At the PET-OMat-S+D3(BJ) (machine-learned potential) level, a sheet of Ga2SeS (two layers, turned 180°, S over a hollow) shows a bilayer binding energy of 0.281 J/m^2. According to revPBE+D3(BJ), SrNaIn2 (space group Fm-3m) (remark: doubtful: it includes the strain energy of another functional's geometry) has a ΔHf of -0.27 eV atom⁻¹. According to HSE06 hybrid DFT, a sheet of InGaS2 (two layers, turned 180°, S over a hollow) (remark: doubtful) has an IP of 6.77 eV. According to PBE+D2, an isolated sheet of ZrCl (bilayer, one layer rotated by 180°, Cl directly above Cl) has a computed bandgap of 0.00 eV. At the PET-OMat-S (machine-learned potential) level, Co2NiPtSi4 (space group Pmm2) (superlattice period 1 + 1) shows a ΔHf of -0.46 eV atom⁻¹. At the DFT (PBEsol) level, ordered Si0.5Ge0.5C3 (space group P-4m2) (superlattice period 2 + 2) shows a ΔHf of 0.62 eV atom⁻¹. At the rev-vdW-DF2 level, InBSb2 (space group P-4m2) shows a computed bandgap of 0.00 eV. At the DFT (PBE) level, ordered KCl0.5I0.5 (space group R-3m) shows a ΔHf of -1.79 eV atom⁻¹.